Within r²SCAN, Ag₂CuPO₄ (#1) is found to have an electrons per atom (filled shells, O 2p) of 5.1 and a band centre from the valence band top (filled shells, O 2p) of -4.83 eV.
C₂₂H₂₈Ag₂N₄O₁₀S₂ (#2) was studied in r²SCAN+rVV10, where its electrons per atom (filled shells, Ag 4d) equals 9.8, its band centre from the valence band top (filled shells, Ag 4d) equals -1.93 eV, its electrons per atom (filled shells, C 2p) equals 2.8, its band centre from the valence band top (filled shells, C 2p) equals -5.21 eV, its electrons per atom (filled shells, O 2p) equals 4.9 and its band centre from the valence band top (filled shells, O 2p) equals -3.60 eV.
LaSiF (Cmcm) was studied in r²SCAN, where its unscreened plasma energy of free electrons equals 2.08 eV, its least unscreened plasma energy over polarisations equals 0.63 eV, its lowest plasmon equals 0.63 eV, its width of clear window above plasmon equals 0.00 eV, its sunlight absorbed by an opaque piece equals 61 % and its daylight through a 10 nm film equals 39 %.
tetragonal germanium monoarsenide was studied in r²SCAN, where its mean Bader charge (Ge) equals 0.41 e and its mean Bader charge (As) equals -0.41 e.
W₂PdPt₃ (#25) was studied in r²SCAN, where its field gradient Vzz (Pd) equals -3.13 ×10²¹ V/m², its field gradient's asymmetry (Pd) equals 0.51, its quadrupole coupling size (Pd) equals 50.0 MHz and its highest NQR line (Pd) equals 14.3 MHz.
Sc2ZrAl5 (I4/mmm) was studied in r²SCAN, where its volume equals 18.1 Å³/atom.
Sr₂Sn₂N (#11) was studied in r²SCAN+rVV10, where its states at the Fermi level per eV per atom of its element (Sr 4d) equals 0.25, its states at the Fermi level per eV per atom of its element (Sn 5s) equals 0.026, its states at the Fermi level per eV per atom of its element (Sn 5p) equals 0.39 and its states at the Fermi level per eV per atom of its element (N 2p) equals 0.12.
CsNaHgCl₄ (#11) was studied in r²SCAN+rVV10, where its mean Bader charge (Cs) equals 0.88 e, its mean Bader charge (Na) equals 0.88 e, its mean Bader charge (Hg) equals 0.84 e and its mean Bader charge (Cl) equals -0.65 e.
Mg₅Pd₄Cu (#123) was studied in r²SCAN, where its mean Bader charge (Mg) equals 1.58 e, its mean Bader charge (Pd) equals -1.62 e and its mean Bader charge (Cu) equals -1.42 e.
Ca₈NiZn₂ (#12) was studied in r²SCAN, where its plasma frequency equals 2.78 eV, its rms Fermi velocity equals 3.68 ×10⁵ m/s, its resistivity times mean free path equals 25.6 ×10⁻¹⁶ Ω m², its lowest plasma frequency equals 2.48 eV, its highest plasma frequency equals 3.02 eV and its resistivity times mean free path along best axis equals 23.2 ×10⁻¹⁶ Ω m².
Within r²SCAN, Sr₅Mg₄Ga₄ (#87) is found to have a bulk modulus of 32 GPa.
K₂CaCuBr₅ (#36) was studied in r²SCAN+rVV10, where its theoretical band gap equals 2.63 eV.
Within r²SCAN, Mg₅Rh₂AgBi₂ (#127) is found to have an absorption of a small sphere in water (400 to 700 nm) of 16 μm²/μm³ and an absorption of a small sphere in water (700 to 1350 nm) of 3.6 μm²/μm³.
La₂Ni₂Zn (#71) was studied in r²SCAN, where its reflectance (450 nm) equals 57 %, its reflectance (550 nm) equals 57 %, its reflectance (633 nm) equals 56 % and its reflectance (650 nm) equals 57 %.
ThV₂O₆(SeO₃) (#57) was studied in r²SCAN, where its mean Bader basin volume (Th) equals 16.9 Å³, its mean Bader basin volume (V) equals 7.1 Å³, its mean Bader basin volume (Se) equals 12.9 Å³ and its mean Bader basin volume (O) equals 14.9 Å³.
Within r²SCAN, Cu₆Al (#148) is found to have a nearest neighbours (Cu–Cu) of 2.45 Å and a nearest neighbours (Cu–Al) of 2.52 Å.
AgAu₄Zn₃ (#123) was studied in r²SCAN, where its states at Fermi level with spin-orbit coupling equals 0.25 per eV per atom.
Within r²SCAN+U+rVV10, C₅H₁₂MnN₂O₉ (#2) is found to have a mean electron mass of 8.30 m_e.
AgS₄ (#12) was studied in r²SCAN+rVV10, where its volume equals 23.5 Å³/atom.
Within r²SCAN+rVV10, C₇H₂Ag₂O₆ (#15) is found to have an electrons per atom (filled shells, Ag 4d) of 9.9, a band centre from the valence band top (filled shells, Ag 4d) of -1.82 eV, an electrons per atom (filled shells, H 1s) of 0.6, a band centre from the valence band top (filled shells, H 1s) of -6.67 eV, an electrons per atom (filled shells, C 2p) of 2.1 and a band centre from the valence band top (filled shells, C 2p) of -6.00 eV.
W2RuIr9 (P4/mmm) was studied in r²SCAN, where its volume equals 14.3 Å³/atom.
CaIrSn (P-62m) was studied in r²SCAN, where its mean Bader charge (Ca) equals 1.37 e, its mean Bader charge (Ir) equals -1.60 e and its mean Bader charge (Sn) equals 0.23 e.
Within r²SCAN, Ni8Si2As (Immm) is found to have a volume of 11.1 Å³/atom.
Measurements on MnS2 (Pa-3) find a refractive index of 2.69 (hauerite, at 671 nm) and an electronic permittivity of 6.139 (hauerite, pyrite type, infrared spectrum). hauerite (manganese disulphide) (#205) was studied in r²SCAN shifted to the HSE06 gap, where its refractive index at long wavelengths equals 2.70, its electronic permittivity equals 7.27, its refractive index at 589 nm equals 3.02, its onset of direct absorption at 1 per μm equals 2.40 eV, its theoretical onset above band gap equals 0.19 eV and its onset of direct absorption at 10 per μm equals 2.60 eV.
Within r²SCAN, MgAg₇Al₄ (#164) is found to have a mean Bader charge (Mg) of 1.60 e, a mean Bader charge (Ag) of -0.77 e and a mean Bader charge (Al) of 0.95 e.
Within r²SCAN, La₂Ni₂Al (#15) is found to have a nearest neighbours (Ni–Al) of 2.58 Å and a nearest neighbours (La–Ni) of 2.89 Å.
Within r²SCAN, Pd₁₄InTe (#123) is found to have a states at Fermi level with spin-orbit coupling of 0.87 per eV per atom.
SrPdIrO₆ (#163) was studied in HSE06, where its theoretical band gap equals 1.88 eV.
Within r²SCAN, Pd₅PtSb₂ (#55) is found to have an energy of formation of -0.32 eV/atom.
Within r²SCAN, AgCu2F5 (Cmcm) is found to have an energy of formation of -1.64 eV/atom.
Within r²SCAN, K₂Mn₃S₄ (#13) is found to have a bulk modulus of 29 GPa.
Within r²SCAN+rVV10, Pa(PO₄)F₂ (#59) is found to have an effective density of valence states at 300 K of 1.4e+21 per cm³ and a distance to the next valence band of 0.00 eV.